Within DFT (r2SCAN), La2RhPd4Sb3 (space group P-4m2) is found to have a formation energy of -0.83 eV per atom.
sodium thioarsenite (space group P2₁3, #198) was studied in DFT (r2SCAN), where its formation energy equals -1.02 eV per atom.
CuAu4Zn7 (space group P-1) was studied in DFT (r2SCAN), where its formation energy equals -0.16 eV per atom.
Within DFT (r2SCAN), YCe₃La₄N₈ (space group R3̄m, #166) is found to have a formation energy of -1.64 eV per atom.
K6SrCl8 (space group Fm-3m) was studied in r2SCAN+rVV10, where its formation energy equals -2.40 eV per atom.
Ca2Ir3CuSn4 (space group P-4m2) was studied in DFT (r2SCAN), where its formation energy equals -0.43 eV per atom.
Co₂Y₃Si₇ (space group Cmmm, #65) was studied in DFT (r2SCAN), where its formation energy equals -0.63 eV per atom.
Within DFT (r2SCAN), AlCm₃TiS₇ (space group P6₃, #173) is found to have a formation energy of -1.96 eV per atom.
AgCuB₂F₈ (space group P3̄m1, #164) was studied in DFT (r2SCAN), where its formation energy equals -2.43 eV per atom.
AuH₃SI₃ (space group Pc, #7) was studied in r2SCAN+rVV10, where its formation energy equals -0.11 eV per atom.
Within DFT (r2SCAN), Pd7InSi2 (space group I4/mmm) is found to have a formation energy of -0.63 eV per atom.
Within r2SCAN+rVV10, C₁₄H₁₂ClCoN₁₁ (space group P2₁, #4) is found to have a formation energy of -0.04 eV per atom.
Ca₂Ba₂Sb₂F (space group I4/mmm, #139) was studied in r2SCAN+rVV10, where its formation energy equals -1.86 eV per atom.
Within r2SCAN+rVV10, C₁₀H₁₂N₂O₃S (space group P1̄, #2) is found to have a formation energy of -0.13 eV per atom.
Within DFT (r2SCAN), ZnSr₂Ba (space group I4/mmm, #139) is found to have a formation energy of -0.09 eV per atom.
TeS (space group P212121) was studied in r2SCAN+rVV10, where its formation energy equals 0.10 eV per atom.
Within DFT (r2SCAN), TaBe2 (space group Fd-3m) is found to have a formation energy of -0.22 eV per atom.
Within r2SCAN+rVV10, AgTlCsI₃ (space group P2₁/m, #11) is found to have a formation energy of -0.91 eV per atom.
GaZnFrF₆ (space group Imma, #74) was studied in DFT (r2SCAN), where its formation energy equals -2.90 eV per atom.
Cs3Ho2YS6 (space group C2/m) was studied in r2SCAN+rVV10, where its formation energy equals -2.18 eV per atom.
HgSrK₂Cl₆ (space group R3, #146) was studied in r2SCAN+rVV10, where its formation energy equals -2.01 eV per atom.
AlNb₅P₂ (space group I4/mcm, #140) was studied in DFT (r2SCAN), where its formation energy equals -0.78 eV per atom.
Within DFT (r2SCAN), Ga₅CoGd (space group P4/mmm, #123) is found to have a formation energy of -0.44 eV per atom.
In₃MgBa (space group I4mm, #107) was studied in DFT (r2SCAN), where its formation energy equals -0.46 eV per atom.